{"formula": "amorphous InGaZnO4 with 6.9 OH per nm²", "case": "surface In atom (bonded to 4 O, and to 2 F of the adsorbate; 1.3 Å below the adsorbate-free surface's top heavy atom) beside intact adsorbed WF6, coverage 0.86 per nm²", "xc": "HSE06 ΔSCF on r²SCAN+rVV10 geometries", "remark": "its lab check passed, but had no case like this; one small patch, and a learned potential made the glass; the surface is metastable, as it has a lower form; its calibration, in a metal, may not carry over; a bond of the surface opens", "core-level In 3d5/2 binding energy (from the vacuum level of the adsorbate-free surface, calibrated to one measured line) [eV]": 449.90}